DFT results

Formula	Symmetry	System	Method	Remark	Result	measured
Al<sub>2</sub>Zr<sub>4</sub>CN	P-3m1, #164	neutral native Al interstitial, 32-atom cell	PBEsol	-	D(E) averaged from about 0.4 eV below to about 0.4 eV above E<sub>F</sub> 0.368 states/eV per atom	-
zincblende zinc(II) selenide	-	(110) surface plane, 6.0 Å film	PET-OMAD-S (machine-learned potential)	-	surface energy per unit area 0.43 J/m^2	surface energy 0.6 J/m² ((110) face, fracture energy, fracture experiments)
rhombohedral graphite (carbon)	-	neutral native C interstitial, 32-atom cell, from the pure elements	rVV10	doubtful: it includes the strain energy of another functional's geometry	formation energy 7.33 eV	-
molybdenum sulfide selenide	C2/m, #12	2D sheet, 1 layer	LDA	-	cleaving energy 0.29 J/m^2	-